Simulation summary

Task: estimate the r2SCAN+D4 result for CsMg2Zn2As3 (space group Pmmm, orthorhombic).
Answer: theoretical direct gap Eg,dir 1.115 eV

Task: estimate the sX-LDA result for PbAs2Te4 (space group R-3m).
Answer: theoretical direct gap Eg,dir 0.696 eV

Q: What does HSE give for ScGaAl2N4 (space group P3m1, trigonal) (under uniaxial strain of -0.5% in the [0001] direction)?
A: The theoretical direct gap Eg,dir is 4.327 eV.

Task: estimate the r²SCAN result for Cu2CdSnSTe3 (space group Cm) (at 1.5 GPa).
Answer: theoretical direct gap Eg,dir 0.243 eV